Calculated properties

the aqueous oxidation of the Si-Ge bond of Si(GeH3)2(OH)-GeH3 (a cluster model of SiGe) by H2O2, 3 further explicit waters, etchant at 1 mol/L, multistep oxidation by LC-ωPBE-D3(BJ)/SMD//B3LYP-D4 (remark: this method missed its lab check; the change with temperature is unreliable; ωB97M-V's barriers for Ge and SiGe are far above those from measured etch rates) => log10 of the Eyring rate per bond in s⁻¹ (80 °C, 1 mol/L of etchant) -5.0
amorphous mixed oxide of indium, gallium and zinc in the atomic proportions 5:1:6, O atom (bonded to 3 In and 1 Zn at 2.12 to 2.19 Å), defect-free quenched configuration #2 by r2SCAN with semicore states (remark: such values missed their lab check; a learned potential made the glass; the sign means little, as η is near 1) => quadrupole coupling C_Q of ¹⁷O -3.43 MHz
organosilicate glass (SiCOH) with CH3/Si = 1 (Si22C22O33H66 model), reaction Si-CH3 + H2O → Si-OH + CH4 of one molecule with one Si-CH3 bond, averaged over 3 representative bonds by r2SCAN+rVV10 (remark: this method missed its lab check on reaction energies; the glass is a bond-switching model) => reaction energy (from the free gas and the empty glass, with the by-product removed to the gas, negative if favourable) -1.20 eV
single Rb atom inserted into an organosilicate glass network (SiCOH) with a 2:3 ratio of methyl groups to Si atoms, q = +1, average of the lowest-energy sites of the cells by DFT-r2SCAN (remark: this method missed its lab check; the glass is a bond-switching model) => distance from Rb to its nearest atom 2.85 Å
a free-standing (110) film of 2 cation layers cut from tetragonal (P42/nmc) ZrO2, indexed on a 3.6 × 3.6 × 5.2 Å cell, in-plane lattice relaxed, with areas as cut, bare, held to its symmetry by r2SCAN on r2SCAN+rVV10 geometries (remark: not checked against measurements; the film left that phase as it relaxed, and what it became depends on the search) => excess energy per surface area (mean of both faces, relative to the crystal) 2.260 J/m², energy relative to the bulk monoclinic (P21/c) phase 1945.7 meV per cation, magnitude of the difference between its faces' vacuum levels 0.00 eV
hydrogenated amorphous silicon carbon nitride (SiCN:H) with 21 at.% H (model composition Si46N32C26H28), one CH4 molecule, transition state at the bottleneck of one cell, ring of 8 Si, 4 C and 4 N atoms, centered 1.51 Å from the nearest atom of the unperturbed glass, shortest contact H–H 1.81 Å by r2SCAN+rVV10 (remark: the glass is a bond-switching model; for the intact gas, which may also react with the glass) => harmonic wavenumber of the guest with the glass held still (7th highest mode) 1360 cm-1, harmonic wavenumber of the guest with the glass held still (8th highest mode) 1340 cm-1, harmonic wavenumber of the guest with the glass held still (9th highest mode) 1280 cm-1, harmonic wavenumber of the guest with the glass held still (10th highest mode) 650 cm-1, harmonic wavenumber of the guest with the glass held still (11th highest mode) 520 cm-1, harmonic wavenumber of the guest with the glass held still (12th highest mode) 390 cm-1
amorphous InGaZnO4 quenched at 270 K/ps, Ga atom (bonded to 5 O; 3.58 Å from the defect) at an O vacancy holding two H (charge +2; as one H on metal and a hydroxyl; the missing O was bonded to 2 In and 2 Zn; nearest metals Zn at 1.7 Å, Zn at 1.9 Å, In at 2.9 Å, In at 3.4 Å and Ga at 3.5 Å) by HSE06 on r2SCAN geometries (remark: such values missed their lab check; a learned potential made the glass; includes a lasting rearrangement of the glass) => quadrupole coupling C_Q of ⁷¹Ga 23.1 MHz
α-aluminum oxide (R-3c), Ag_i by DD-RSH-CAM (remark: a lower state may be missing; the guest may have taken a host atom's site; the carriers may be the host's own; a charge may not be stable; a further charge may be stable; this method missed its lab check) => highest stable charge 4 e
gallium-doped Hf0.5Zr0.5O2 in the polar Pca2_1 phase, Ga on 6.25% of cation sites with compensating V_O on 1.56% of O sites, in-plane lattice fixed to the polar phase's (001) plane at +2% biaxial strain, most stable orientation of this phase, one Hf15Zr15Ga2O63 special quasirandom structure by DFT-r2SCAN (remark: not checked against measurements) => computed band gap (counting any defect levels) 3.99 eV
gas-phase dissociation EtCp → C7H8 (SMILES CCC1=CC=C[C]1) + H, parent molecule: ethylcyclopentadienyl radical by ωB97M-V//ωB97X-D3(BJ) (remark: not checked against measurements) => bond dissociation energy at 0 K 4.90 eV
wurtzite Al0.67Sc0.33N with 4.17% La on the cation sublattice, 0 GPa, Al30Sc16La2N48 quasirandom supercell, single configuration, one polar domain by DFT-HSE06 (remark: not checked against measurements) => piezoelectric constant e33 2.47 C/m², piezoelectric constant e31 -0.68 C/m², piezoelectric constant e15 -0.32 C/m², piezoelectric constant e31,f of a clamped film -2.21 C/m²
amorphous In-Ga-Zn oxide (In:Ga:Zn = 10:1:1), O atom (bonded to 3 In and 1 Zn at 1.92 to 2.28 Å), defect-free, quenched sample 1 by DFT-r2SCAN (remark: such values missed their lab check; a learned potential made the glass) => quadrupole coupling C_Q of ¹⁷O -2.64 MHz, field-gradient asymmetry η 0.89
gas-phase dissociation GeH3Ph → GeH3 + Ph by B2GP-PLYP-D3(BJ)//ωB97X-D3(BJ) (remark: not checked against measurements) => bond dissociation energy at 0 K 3.81 eV
splitting of the Si–H bond of the silicon-mimicking cluster Si(SiH3)3-H by a water molecule with NH3 assisting in aqueous media, 3 additional explicit H₂O, etchant at 1 mol L⁻¹, associative reaction path by ωB97M-V/SMD//B3LYP-D4 (remark: this method missed its lab check) => Gibbs energy barrier at 25 °C (largest rise from the reactants or any minimum reached first) 108.9 kJ/mol, log10 of the Eyring rate per bond in s⁻¹ (25 °C, 1 mol/L of etchant) -6.3, log10 of the second-order Eyring rate constant per bond in L mol⁻¹ s⁻¹ (25 °C, dilute limit) -6.3
cyclo[C(CH)CHCHCHCH] adsorbate on the Si-terminated PtSi(011) facet (axes b < a < c) by RPBE//rev-vdW-DF2 (remark: the same calculation in rev-vdW-DF2 missed its lab check) => formation energy (against CH4(g) and H2(g)) 7.80 eV
hafnium-doped wurtzite GaN (6.25% of the cation sites) with 2.08% compensating cation vacancies, 0 GPa, Ga44Hf3N48 quasirandom supercell, single configuration, one polar domain by DFT-PBEsol (remark: not checked against measurements) => piezoelectric constant e33 0.89 C/m², piezoelectric constant e31 -0.38 C/m², piezoelectric constant e15 -0.29 C/m², piezoelectric constant e31,f of a clamped film -0.64 C/m²